The metal atom (of those within 4 Å) whose 1s level changes most at interstitial H (charge +1) in amorphous InGaZnO_x (In/Ga/Zn molar ratio 2/1/2) was studied in r2SCAN ΔSCF (remark: not checked against measurements; a learned potential made the glass; without the cell's charged background, about 0.2 eV higher per unit of positive charge; some sites include a lasting rearrangement of the glass), where its In 3d XPS binding-energy shift from the element's average in the defect-free film (mean over 12 In-occupied sites) equals 0.30 eV, its lowest In 3d chemical shift from the mean indium binding energy in the defect-free film (12 sites where the atom is indium) equals -0.09 eV, its maximum ΔE$_B$(In 3d) over 12 In-occupied sites, referenced to the mean for In in the defect-free film equals 0.65 eV, its mean In 3d binding energy of the 6 sites bound to 5 O minus that of all In atoms in the defect-free film equals 0.38 eV and its mean In 3d binding energy of the 5 sites bound to 6 O minus that of all In atoms in the defect-free film equals 0.15 eV.
Be at an Ti site in a-Ti$_{35}$Al$_{15}$N$_{50}$ (mean over sites) was studied in DFT-r2SCAN (remark: a learned potential made the glass), where its on-site magnetic moment of Be equals 0 Bohr magnetons and its distance from Be to its nearest neighbor equals 1.69 Å.
the reaction Ti(CH3)Cl3* → Ti(CH2)Cl3* + H* on Al-terminated Al3Ti(110) precovered with 3.6 CH3CH(CH2)CH3 per nm² (1.4 nm² cell) was studied in harmonic transition-state theory on optB88-vdW//rev-vdW-DF2 (remark: the same calculation in rev-vdW-DF2 missed its lab check on clean surfaces' barriers; a lower path may have been missed; may be too fast, as any rise to the separated fragments isn't counted), where its log10 k$_{fwd}$ (s⁻¹) at 200 °C equals -2.2, its log10 k$_{fwd}$ (s⁻¹) at 300 °C equals 0.3, its log10 k$_{fwd}$ (s⁻¹) at 400 °C equals 2.1 and its common logarithm of the reaction probability per surface collision from the gas phase at 300 °C, layer blocking not included equals -9.6.
A defect pair of a substitutional bismuth impurity and a substitutional aluminum impurity (Bi$_{Ge}$–Al$_{Ge}$) in germanium-I (in its lowest form at each charge) was studied in DFT-HSE06, where its relaxation volume in charge state 0 equals 17.6 Å³, its strain derivative of the formation energy in charge state 0 under tensile biaxial strain in the (001) plane equals -103 meV/%, its strain derivative of the defect formation energy for uniaxial stress along [110] (tensile strain positive), charge state 0, minimum over defect orientations equals -53 meV/% and its strain derivative of the defect formation energy for uniaxial stress along [110] (tensile strain positive), charge state 0, maximum over defect orientations equals -49 meV/%.
Within optB88-vdW//rev-vdW-DF2, the step in which adsorbed RuCl2(CO)3 and adsorbed AlH2 react to give adsorbed RuCl(CO)3 and adsorbed AlH2Cl on Al/Ru-terminated RuAl(110) (remark: this method puts whole depositions too far uphill) is found to have a reaction energy with each species adsorbed separately of -1.46 eV.
The band of the bend of CH bonded to two C and Ru (mixed with the C-C stretch of CH bonded to two C and Ru; the highest in wavenumber of 6 such; 2 modes per cell) at the reacting site after the step RuCp2 → Ru(C5H5)* + C5H5* on p(2×2)-O on Ir(111) at a quarter monolayer in fcc hollows (1.0 nm² cell) was studied in r2SCAN+rVV10 (remark: such values missed their lab check in r2SCAN+rVV10; the product may have lower forms), where its harmonic wave number of the lowest-energy mode in the band equals 1432 cm⁻¹ and its ω$_{harm}$ (highest mode of the band) equals 1436 cm⁻¹.
Chromium replacing indium (Cr$_{In}$) in ordered In$_{0.25}$Al$_{0.75}$As [#215] (an ordered alloy) was studied in r2SCAN with HSE06 band edges (remark: this method missed its lab check on levels), where its ZPL for capture of a valence-band hole (initial charge state -1) equals 1.21 eV, its Franck–Condon shift for hole capture at charge -1 equals 0.16 eV, its average vibrational quantum for hole capture by a center of charge -1 equals 29 meV, its lower bound on the Huang–Rhys factor S for hole capture in charge state -1 equals 5.5, its classical barrier height E$_b$ for nonradiative h⁺ capture at q = -1 equals 1.76 eV and its emission linewidth at 300 K for hole capture by the -1 charge state equals 0.22 eV.
Within HSE06 ΔSCF on r2SCAN+rVV10 geometries, a C atom (bonded to 3 H and Al; C-Al 1.97 Å) of intact adsorbed AlMe3 on AlN(10$\bar{1}$0) surface with every topmost Al capped by one NH$_2$ and every topmost N by one H (coverage 1.08 per nm²) (remark: its lab check passed, but had no case like this) is found to have a C 1s core ionization energy (relative to the vacuum level of the surface with no adsorbate, calibrated using one experimental peak) of 287.06 eV.
Within r2SCAN with HSE06 band edges, phosphorus replacing oxygen (P$_{O}$) in cubic STO [#221] (in the growth that favours it most, with chemical potentials relative to the elements of -0.27 eV for P and -4.2 eV for O) (remark: not checked against measurements) is found to have an E$_{form}$ at the VBM (q = +2) of -1.21 eV and an E$_{form}$ at the VBM (q = +1) of 1.01 eV.
The reaction SiHCl3 → SiHCl2* + Cl* (dissociative adsorption) on bare TiN(100) facet (1.16 nm² cell) was studied in RPBE//r2SCAN+rVV10 (remark: r2SCAN+rVV10 missed its lab check on barriers), where its E$_a$ (relative to the adsorbed state) equals 0.19 eV, its E$_{TS}$ − E(separated reactants) equals -0.02 eV and its reverse barrier height E$_b$,rev equals 0.34 eV.
A Ga atom (with a share of the trapped electrons; neighbours O at 1.88, 1.88 and 1.97 Å; nearest metal Ga at 2.45 Å; 3.74 Å from the defect) at interstitial H (charge -1; as a hydroxyl; nearest metals Ga at 2.3 Å, Ga at 2.5 Å, Ga at 2.7 Å, Ga at 2.8 Å and Ga at 3.0 Å) in amorphous Ga2O3 was studied in LAK ΔSCF on r2SCAN geometries (remark: not checked against measurements; a learned potential made the glass; metals trap two of the electrons; includes a lasting rearrangement of the glass; without the cell's charged background, about 0.2 eV higher per unit of positive charge), where its Ga 2p core-level shift (CLS) from the mean Ga binding energy in the pristine film equals -0.47 eV.
Zinc replacing tin (Zn$_{Sn}$) in rutile tin dioxide [#136] (charge +1, spin 3/2, about Cs symmetry, nucleus: O with 2 Sn at 2.18 to 2.19 Å and 1 Zn at 2.28 Å, 2.88 Å from the atom with the most spin) was studied in PBEsol on HSE06 geometries (remark: a lower, rearranged state exists; not a gapped ground state in this method), where its isotropic part of the ¹⁷O hyperfine tensor equals -8.15 MHz, its anisotropic ¹⁷O hyperfine coupling constant b (A∥ = a + 2b) equals -25.3 MHz, its C$_Q$(¹⁷O) equals -5.56 MHz and its atomic spin population (Voronoi partitioning) equals 0.625 electrons.
Within LAK on r2SCAN geometries, a Ga atom (bonded to 5 O; to 4 O without the defect; 3.36 Å from the defect) at an O vacancy with one H 2.5 Å away (charge -1; as H on metal; the missing O was bonded to 2 In, 1 Ga and 1 Zn; the metals nearest to the vacant site are In at 1.8 Å, In at 1.9 Å, In at 2.7 Å, In at 3.3 Å and Ga at 3.6 Å) in amorphous In-Ga-Zn oxide (In:Ga:Zn = 5:1:3) (remark: such values missed their lab check; a learned potential made the glass; it may ionize in a larger cell; metals trap two of the electrons, and in HSE06 such forms are almost never as stable as charge +1) is found to have a quadrupole interaction constant C_Q of the ⁷¹Ga nucleus of 11.1 MHz.
KTaO3 [Pm-3m] (cubic perovskite structure, in shear on (001) along [110], other stresses relaxed) was studied in DFT-r2SCAN, where its d(K–O) of the most stretched bond at shear strain γ = 0% equals 2.822 Å, its d(K–O) of the most stretched bond at shear strain γ = 1.4% equals 2.836 Å and its d(K–O) of the most stretched bond at shear strain γ = 3.5% equals 2.857 Å.
The reaction Ca* + 2 F* + TMEDA(g) → Ca vacancy + CaF2(TMEDA)(g) (TMEDA = tetramethylethylenediamine) at a top Ca atom (originally bonded to 7 F) on CaF2(111) (1.52 nm² cell) was studied in RPBE//r2SCAN+rVV10 (remark: not checked against measurements), where its overall reaction energy per removed atom equals 3.49 eV.
The recoil ejection of HfF from the surface of initially bare amorphous HfO$_2$ surface with O replaced by 2 F (10.0 per nm²) (kick along the outward normal to the group HfF as a whole with ligands that it shared with its neighbours, which has 5 Hf-O, 2 Hf-F and 1 F-Hf bonds to the surface and whose Hf lies 3.97 Å below the highest atom, 1.19 nm² cell at 0 K) was studied in r2SCAN molecular dynamics (remark: not checked against measurements; may be off, as the trajectory didn't conserve energy well; it probably has to squeeze past another atom; a learned potential made the glass; the threshold for a recoil of one of its atoms alone could be quite different), where its threshold recoil energy at which the Hf leaves as HfF$_2$O equals 21.0 eV.
Within r2SCAN+rVV10 on rev-vdW-DF2 geometries, an ordered monolayer of the amine C6H7N (R-NH2 → RNH2*, R = phenyl) on bare tetragonal W2N(001), of the β-Mo2N type (3.64 molecules per nm², 2 per cell) (remark: not checked against measurements) is found to have a substrate workfunction (WF) before SAM deposition of 3.92 eV.
The band of the Si-O stretch of O bonded to Ga and Si (mixed with the Ga-O stretch of O bonded to Ga and Si; one mode per cell) at the reacting site after the step Ga-O-H* + HfCl4 → Ga-O-HfCl3* + HCl (earlier: GaMe3 binds at O-H and loses Me as CH4, then H2O replaces the grafted group's Me with OH, releasing CH4 (twice)) on hydroxylated (101) face of α-cristobalite SiO$_2$ with 4.9 OH nm⁻² present as single silanols (1.6 nm² cell) was studied in r2SCAN+rVV10 (remark: the product may have lower forms), where its avg. bond length (stretching bonds) equals 1.592 Å, its axial component of the bond's Cartesian interatomic force constant equals 31.3 eV/Å² and its contribution of the assigned motion to the band equals 59 %.
An O atom (bonded to 4 Zn; 3.93 Å from the defect) at interstitial H (charge -1; as a hydroxyl; nearest metals Zn at 2.3 Å, Zn at 2.4 Å, Ga at 2.6 Å, Zn at 2.6 Å and In at 3.0 Å) in amorphous InGaZnO_x (In/Ga/Zn molar ratio 1/3/6) was studied in LAK on r2SCAN geometries (remark: such values missed their lab check; a learned potential made the glass; metals trap two of the electrons, and in HSE06 such forms are almost never as stable as charge +1; includes a lasting rearrangement of the glass; the sign means little, as η is near 1), where its oxygen-17 quadrupolar coupling C_Q equals -1.50 MHz.
Ta on Ru's site in amorphous Ru46W28N26 (mean over sites) was studied in DFT-r2SCAN (remark: a learned potential made the glass), where its Bader effective charge of Ta, positive for electron loss equals 1.52 e, its Bader atomic volume of Ta equals 12.4 Å³, its on-site magnetic moment of Ta equals 0 Bohr magnetons and its distance from Ta to its nearest neighbor equals 2.02 Å.
the aqueous cleavage of the B-O bond of B(OH)F-OSi(OH)3 (a cluster model of borosilicate glass) by F⁻ with NH4⁺ (3 further explicit waters, etchant at 1 mol/L, its parts already together, associative path) was studied in ωB97M-V/C-PCM//B3LYP-D4 (remark: this method missed its lab check; the change with temperature is unreliable; rough, as its top isn't a saddle), where its per-bond log10 TST rate (rate in s⁻¹) for 1 M preassociated etchant at T = 80 °C equals 1.0.
O diffusing along the (20$\bar{2}$1)[1$\bar{2}$10] STGB of hcp Ru was studied in DFT-r2SCAN (remark: this method missed its lab check), where its segregation energy relative to the most stable site in bulk Ru (negative = favourable) equals -1.19 eV.
Within HSE06 + transition-state theory with r2SCAN prefactors, amorphous indium gallium zinc oxide (In:Ga:Zn = 3:2:1 in atomic ratio) with interstitial hydrogen (mean over sites) (remark: a learned potential made the glass; not checked against measurements; in r2SCAN it would probably ionise first at some sites) is found to have a log10 of the hop rate (s⁻¹) for the lowest-barrier H jump between metal atoms, charge state -1, 100 °C of 2.7.
Within rev-vdW-DF2, the HfBr$_2$ adsorbate on the Si termination of HfSi(210) (axis convention b < c < a) is found to have an adsorbate net charge from Bader charge analysis of 0.03 e, a Δφ on adsorption at 1.07 nm² per adsorbate of -0.11 eV and a maximum harmonic vibrational wavenumber of the adsorbate of 214 cm⁻¹.
Within CCSD(T)//ωB97X-D3(BJ), the gas-phase ion-pair formation e⁻ + PMe2Ph → PMePh⁺ + CH3⁻ + e⁻ (remark: not checked against measurements) is found to have a reaction threshold energy from thermochemistry at 0 K of 10.13 eV.
An isolated 1.45 nm thick (010) slab of platinum silicide [#62] (8 atomic layers, 300 K, current along [001]) was studied in PBEsol + non-self-consistent spin-orbit coupling on rescaled r2SCAN geometries (remark: not checked against measurements), where its G$_{ball}$/W equals 6.02 G₀/nm, its Sharvin conductance per unit area equals 0.324 ×10¹⁵ S/m², its Sharvin conductance per unit area relative to the bulk value equals 0.832 and its conductivity relative to bulk at the same constant relaxation time equals 0.465.
Within r2SCAN+rVV10, the reaction Si-Si + NH3 → Si-NH2 + H-Si of one molecule with one Si-Si bond in Si$_{52}$N$_{56}$H$_{16}$ model of Si-rich a-SiN:H with 13% hydrogen content (at one 2.37 Å bond picked as typical, with the attacked Si bonded to 2 N and 2 Si, and the leaving Si to 1 H, 2 N and 1 Si at angles of 100°, 114° and 119° to the bond, with the molecule beside it, before it reacts) (remark: the glass is a bond-switching model) is found to have a net Bader charge of the silicon atom under attack of 1.54 e, a net Bader charge on the departing Si of 2.07 e, a Bader charge of the molecule-derived N of -1.22 e and a Bader charge on the transferred H atom of 0.41 e.
A surface Ti atom (bonded to 4 O, and to 2 O of the adsorbate; 1.4 Å below the adsorbate-free surface's top heavy atom) beside the adsorbed product of the step OH* + H2O2 → OOH* + H2O on hydroxylated anatase TiO$_2$(001) at a terminal OH coverage of 4.7 nm⁻² (coverage 0.78 per nm²) was studied in HSE06 ΔSCF on r2SCAN+rVV10 geometries (remark: the real surface's full reconstruction is left out; the product may have lower forms; less sure for a transition metal in a compound), where its Ti 2p3/2 CLS relative to the substrate component equals -0.48 eV.
Within DFT-HSE06, boron replacing arsenic (B$_{As}$) in luzonite Ga$_{0.75}$Al$_{0.25}$As (an ordered alloy) is found to have a shortest B–Ga separation, defect charge -1 of 2.10 Å, an off-centre displacement of the B atom at charge -1 of 0.08 Å, a shortest B–Ga separation, defect charge -2 of 2.08 Å and an off-centre displacement of the B atom at charge -2 of 0.03 Å.
substitutional Sn on the Ga site near the a-SiO$_2$/a-InGaZnO$_4$ interface, model 2 (2.5 Å into the amorphous InGaZnO4 from interface 1, at a site bonded to 4 O) was studied in DFT-HSE06 (remark: one site in one model; shallow levels aren't counted; includes a wider rearrangement of the stack), where its stable defect charge from VBM to CBM of amorphous InGaZnO$_4$ equals 1 e.
Within LAK on r2SCAN geometries, an O atom (bonded to 1 In, 1 Ga and 2 Zn; 3.41 Å from the defect) at interstitial H (charge +1; as a hydroxyl; nearest metals In at 2.6 Å, In at 2.7 Å, In at 2.8 Å, In at 2.9 Å and Ga at 3.1 Å) in amorphous InGaZnO_x (In/Ga/Zn molar ratio 4/2/3) (remark: such values missed their lab check; a learned potential made the glass) is found to have an oxygen-17 quadrupolar coupling C_Q of -1.59 MHz.
Within r2SCAN with HSE06 band edges, Pt on Cd's site in zinc-blende CdS [F-43m] is found to have a ZPL energy for electron capture by the +1 charge state of 1.16 eV, a Franck–Condon relaxation energy on electron trapping by the +1 charge state of 0.22 eV, a mean phonon energy ħω for electron capture at q = +1 of 41 meV, a classical barrier for nonradiative electron capture in the +1 charge state of 1.01 eV and a free-to-bound emission linewidth at 300 K (electron capture in charge state +1) of 0.27 eV.